ωB97X-D3(BJ) predicts that gaseous Al(NEtMe)3 (name: tris(ethylmethylamido)aluminium) has a r(Al-N) (center to ligand) of 1.780 Å, a smallest angle between two Al–N bonds at the same Al atom of 119 ° and a largest ∠N–Al–N of 121 °.
scalar-relativistic r²SCAN gives the bromine–cadmium neutral-atom pair in isolation (lowest electronic state found, classical scattering, repulsive part of the potential, Br projectile on a stationary Cd target, lab-frame energy) (remark: not checked against measurements) a nuclear contribution to the stopping cross section at 171 eV of 392 eV Å², a nuclear contribution to the stopping cross section at 513 eV of 754 eV Å², a nuclear contribution to the stopping cross section at 1711 eV of 1420 eV Å² and a nuclear contribution to the stopping cross section at 5132 eV of 2210 eV Å².
optB88-vdW//r²SCAN+rVV10 gives the reaction O-H* + Ru(C6H6)(chd) → O-Ru(chd)(C6H6·H)* (Ru(C6H6)(chd) = (benzene)(1,3-cyclohexadiene)ruthenium) on OH-terminated amorphous HfO2 (6.7 OH nm⁻²) (lateral cell area: 1.19 nm²) (remark: not checked against measurements; one patch of a glass that a learned potential made) a reaction energy from the separated reactants to the adsorbed products, with the surface annealed of -0.42 eV.
HSE06 on r²SCAN geometries predicts that an In atom (bonded to 5 O; 3.03 Å from the defect) at an O vacancy holding one H (charge -1; as H on metal; the missing O was bonded to 2 In and 1 Ga; nearest metals Ga at 2.1 Å, Ga at 2.3 Å, In at 2.6 Å, In at 2.8 Å and In at 3.5 Å) in glassy InGaZnO4 (remark: such values missed their lab check, which had only other elements; a learned potential made the glass; it may ionize in a larger cell; metals trap two of the electrons, and in HSE06 such forms are almost never as stable as charge +1) has a ¹¹⁵In quadrupolar coupling constant C_Q of 107 MHz.
ωB97M-V//ωB97X-D3(BJ) predicts that the dissociation of CrOBr3⁻ into CrOBr2⁻ and Br in the gas phase (remark: not checked against measurements; unsure, as CCSD(T) disagrees) has a reaction energy for dissociation at 0 K of 2.81 eV.
harmonic transition-state theory on r²SCAN+rVV10//rev-vdW-DF2 predicts that the reaction H2* + O* → OH* + H* on Ru(10-15) (remark: the same calculation in rev-vdW-DF2 missed its lab check on barriers) has a log10(kf/s⁻¹) at 200 °C, per site at unit coverages of 2.1, a log10(kf/s⁻¹) at 300 °C, per site at unit coverages of 3.8, a log10(kf/s⁻¹) at 400 °C, per site at unit coverages of 5.0 and a log10 of the reverse rate constant in s⁻¹ at 300 °C, per site at unit coverages of 2.3.
harmonic transition-state theory on RPBE//rev-vdW-DF2 predicts that the reaction SiCH3* + H* → CH4* + Si* on Si-terminated IrSi(011) (axes b < a < c) has a log10(kf/s⁻¹) at 200 °C, per site at unit coverages of -7.7, a log10(kf/s⁻¹) at 300 °C, per site at unit coverages of -4.2, a log10(kf/s⁻¹) at 400 °C, per site at unit coverages of -1.7 and a log10 of the reverse rate constant in s⁻¹ at 300 °C, per site at unit coverages of -4.1.
r2SCAN meta-GGA predicts that the 11 O atoms (those within 4 Å of the defect) at interstitial H (charge -1; as H on metal; nearest metals In at 1.8 Å, In at 2.2 Å, In at 2.5 Å, In at 3.0 Å and In at 3.1 Å) in non-crystalline In-Ga oxide of metal composition In:Ga = 3:1 (remark: not checked against measurements; a learned potential made the glass; usually not the lowest form at this charge; without the cell's charged background, about 0.2 eV higher per unit of positive charge) has an average defect-induced change in the initial-state O 1s binding energy of the same atoms of -0.10 eV.
r²SCAN+rVV10 gives the short-circuited CoSi2/o-HfO2/CoSi2 heterostructure (polar Pca2_1 phase, Si-terminated electrodes, all layers (001)-oriented) (8-cation-layer film, CaF2-type CoSi2 electrodes strained to the film's lattice, monodomain, sharp interfaces, polarization referenced to the cubic fluorite phase) (remark: not checked against measurements) a bulk-averaged out-of-plane polar cation–anion offset Δz_bulk of 0.29 Å.
r²SCAN + transition-state theory predicts that oxygen vacancy in 10:1:1 amorphous In-Ga-Zn oxide (In:Ga:Zn cation ratio) (sample #7, 177 atoms) (remark: a learned potential made the glass; not checked against measurements; the highest saddle's energy is only estimated; corrected for the glass's own relaxation) has a base-10 logarithm of the defect diffusivity in cm²/s at 300 °C, Fermi energy at the conduction band edge, with trapping at charge 0 of -12.4 and a base-10 logarithm of the defect diffusivity in cm²/s at 400 °C, Fermi energy at the conduction band edge, with trapping at charge 0 of -10.9.
r2SCAN meta-GGA gives oxygen interstitial (O_i) in amorphous Ga2O3 (at the position where it settles into a peroxide moiety at charge 0, one O bridging Ga atoms at 1.89 and 2.02 Å, the other bridging Ga atoms at 1.88 and 2.05 Å) (remark: a learned potential made the glass; not checked against measurements, and a related check on crystals missed; a single hole may be bound too weakly; one site in one model) a trap depth Ec − Et (0/−) of 1.15 eV, a trap depth Ec − Et (−/2−) of 1.82 eV, a trap level Et − Ev (0/−) of 1.15 eV and a trap level Et − Ev (−/2−) of 0.48 eV.
DFT-LDA predicts that titanium-doped o-HfO2 (Pbcn), dopant content 37.5% of cation sites (zero stress, one Hf20Ti12O64 special quasirandom structure (SQS)) (remark: not checked against measurements) has a shortest pseudocubic lattice parameter of 4.751 Å, an intermediate edge length of the pseudocubic cell of 5.026 Å and a largest pseudocubic lattice parameter of 5.572 Å.
transition-state theory on ωB97M-V//r²SCAN+rVV10 predicts that the reaction O-ZnEt* + H2O → O-Zn(OH)* + C2H6 (co-reactant's ligand exchange; following O-H* + ZnEt2 → O-ZnEt* + C2H6; the grafted Zn is bonded to one O and one OH of the surface) on hydroxylated bixbyite In2O3(111), with 3.4 bridging OH per nm² (1.78 nm² cell) (remark: r2SCAN+rVV10 missed its lab check on barriers) has a common logarithm of the barrier-crossing frequency per free site, in s⁻¹, from the gas at 1 Torr and 200 °C of -1.8, a common logarithm of the barrier-crossing frequency per free site, in s⁻¹, from the gas at 1 Torr and 300 °C of -1.2, a common logarithm of the barrier-crossing frequency per free site, in s⁻¹, from the gas at 1 Torr and 400 °C of -0.7, a log10 of the rate coefficient in s⁻¹ for crossing the barrier out of the adsorbed state at 100 °C of -4.1, a log10 of the rate coefficient in s⁻¹ for crossing the barrier out of the adsorbed state at 200 °C of -0.5 and a log10 of the rate coefficient in s⁻¹ for crossing the barrier out of the adsorbed state at 300 °C of 1.8.
optB88-vdW//rev-vdW-DF2 gives the reaction 7/6 Al(CH3)3(g) + TiI4(g) → TiAl(s) + 1/6 AlI3(g) + 7/2 CH3I(g) (remark: this method missed its lab check, putting depositions too far uphill) an electronic contribution to the reaction energy of 3.50 eV, a reaction free energy at 200 °C with each gas at 1 bar of 2.90 eV, a reaction free energy at 300 °C with each gas at 1 bar of 2.78 eV and a reaction free energy at 400 °C with each gas at 1 bar of 2.65 eV.
r²SCAN+rVV10 predicts that Ru_4 on clean α-MoO3(010) (most stable configuration found, no reaction with the surface) (remark: this method missed its lab check) has a per-atom dissociation energy of the supported cluster into isolated adatoms of 0.75 eV, an E_form per atom (vs. bulk metal) of 2.13 eV, a per-atom atomisation energy of the adsorbed cluster into gas-phase atoms, leaving the clean slab of 4.54 eV and a splitting energy into 2-atom + 2-atom adsorbed clusters of 0.76 eV.
PBEsol + Boltzmann transport with a constant relaxation time predicts that orthorhombic Zn3La2Ge6 [Cmcm, no. 63] (DFT-r2SCAN optimised structure, c0 < a0 < b0) (remark: the same calculation in r2SCAN missed its lab check on Hall coefficients for a constant mean free path; so anisotropic that a polycrystal's value can lie far from the mean) has a 295 K ordinary Hall coeff. (low field, B along a, − for electrons, + for holes) of -5.96 ×10⁻¹⁰ m³/C, an ordinary Hall coefficient R0 at 295 K in a weak field parallel to b (negative for electron-like carriers) of 8.09 ×10⁻¹⁰ m³/C, a low-field ordinary Hall coefficient RH at 295 K for B ∥ c of -17.3 ×10⁻¹⁰ m³/C and a direction-averaged ordinary low-field Hall coefficient RH at 295 K (negative for electrons) of -5.06 ×10⁻¹⁰ m³/C.
PBE0-D3(BJ)/SMD//B3LYP-D4 gives the hydrolysis of the Si-Si bond in Si(SiH3)2(OH)-SiH3 (a cluster model of silicon) in aqueous solution (microsolvated by 2 additional waters, in pure water, direct adduct-free channel) (remark: this method missed its lab check) a Gibbs free energy barrier at 25 °C (largest rise from the reactants or any preceding minimum) of 118.6 kJ/mol and a log10 of the reaction rate per bond in 1/s from the Eyring equation for pure water at 25 °C of -8.0.
r2SCAN meta-GGA gives an unsupported Ø 0.43 nm nanowire with [100] axial orientation, made of orthorhombic RhSi (rhodium silicide) [Pnma, no. 62] (6 atoms per unit cell, composition Rh3Si3) (remark: not checked against measurements; partly reconstructed from the ideal cut) a per-atom excess energy E_exc vs. bulk (0 K) of 1.623 eV atom⁻¹ and an excess energy normalized by the nominal surface area at 0 K of 2.06 J m-2.
harmonic transition-state theory on RPBE//rev-vdW-DF2 gives direct dissociation of CO* to adsorbed C and adsorbed O over Ni(111) a log10(k1/s⁻¹), forward step, T = 200 °C of -20.4, a log10(k1/s⁻¹), forward step, T = 300 °C of -14.7, a log10(k1/s⁻¹), forward step, T = 400 °C of -10.7, a log10 of the reverse rate constant in s⁻¹ at 300 °C, per site at unit coverages of -0.5 and a log₁₀ of the surface reaction probability per collision from the gas phase at 300 °C of -18.2.
rev-vdW-DF2//r²SCAN+rVV10 gives the reaction In(CH3)2* → InCH3* + CH3* (decomposition of an adsorbed fragment; the group's CH3 moves to a surface Ge atom that is three or more bonds from its site, and its In atom bonds to a surface Ge atom that is two bonds from its site) at the two atoms of one dimer (Ge-In(CH3)2 and Ge-CH3) on otherwise clean Si(001)-2×1, with its top layer of Ge (2.36 nm² cell) (remark: not checked against measurements) a ΔEr to the product at the lowest-energy site found of -0.56 eV.
ωB97X-D3(BJ) gives gaseous NbCl4(NCO)⁻ (doublet, anion of: tetrachloro(isocyanato)niobium) a vibrational zero-point energy of 0.488 eV, a minimum harmonic frequency ω_min of 19 cm^-1 and a highest normal-mode frequency (harmonic) of 2337 cm^-1.
ωB97M-V//r²SCAN+rVV10 predicts that the reaction [C7H17NO2Si]H* + Ru(EtCp)2 → [C7H17NO2Si]Ru(EtCp)* + EtCpH (Ru(EtCp)2 = bis(ethylcyclopentadienyl)ruthenium) at a full inhibitor layer of (3-aminopropyl)triethoxysilane (bound by APTES + H* → SiC7H18NO2* + C2H6O; 1.4 per nm²) on amorphous SiO2 with 4.1 OH per nm² (1.45 nm² cell) (remark: not checked against measurements; one patch of a glass that a learned potential made; the slab has a lower form) has a final-state energy with products adsorbed, relative to reactants at infinite separation of 1.73 eV.
r²SCAN+rVV10 gives one Cu atom on unsupported monolayer h-BN with a hole formed by removing one N and its three neighbours, its 6 rim atoms each bonded to one H (adatom binding site, substrate supercell of 74 atoms) a HOMO energy relative to the vacuum level on the atom's side of -4.44 eV and a LUMO energy relative to the vacuum level on the atom's side of -2.92 eV.
r2SCAN meta-GGA gives cubic Nb (niobium) [Im-3m, no. 229] (pure shear stress on the (123) plane in the [11-1] direction) (remark: the structure may change to another form before the highest stress) a stiffness of the softest long-wavelength acoustic mode at a shear strain of 24.5% of 4.0 GPa.